DFT results

1. Mg2Zn3CdSSe5 (space group P3m1): DFT-PBEsol (remark: doubtful: it includes the strain energy of another functional's geometry) enthalpy of mixing ΔH_mix from the P3m1 end members Mg₂Zn₄SSe₅ and Mg₂Cd₄SSe₅ 13.74 meV/atom
2. Cd3 Mg2 S1 Se5 Zn1 (space group P3m1): PBE+D3(BJ) (remark: doubtful: it includes the strain energy of another functional's geometry) enthalpy of mixing ΔH_mix from the P3m1 end members Mg₂Zn₄SSe₅ and Mg₂Cd₄SSe₅ 20.32 meV/atom